First-principles data

Compound	Case	Functional	d(Co–O) for the 6 closest O atoms [angstrom]	Radial force constant kr between Co and each of its 6 nearest O neighbours [eV/Å²]	d(Co–Al) for the 2 closest Al atoms [angstrom]	Radial force constant kr between Co and each of its 2 nearest Al neighbours [eV/Å²]
α-aluminium oxide	Co interstitial defect (Co_i), charge +1, 2 unpaired electrons	DFT (PBEsol)	2.05	6.6	2.18	9.8